First-principles data

NbMnP (Pnma) by DFT-r2SCAN (remark: without LO-TO splitting) -> highest zone-center phonon frequency 400 cm-1
Na2MoO2F4 (P2_1/c) by DFT-r2SCAN (remark: without LO-TO splitting) -> highest zone-center phonon frequency 1021 cm-1
Ru-1212 (Ru-1212) (P4/mbm) by DFT-r2SCAN (remark: without LO-TO splitting) -> highest zone-center phonon frequency 732 cm-1
CuC3N3H4Br (P-1) by r2SCAN+rVV10 (remark: without LO-TO splitting) -> highest zone-center phonon frequency 3259 cm-1